{"compound": "Ti", "space_group": "Im-3m", "method": "spline MEAM (force field)", "energy relative to the hcp structure [meV/atom]": 111.1}